| compound | symmetry | method | calculated E_gap [eV] |
|---|---|---|---|
| KFe2S2 | I4/mmm, tetragonal | r2SCAN | 0.20 |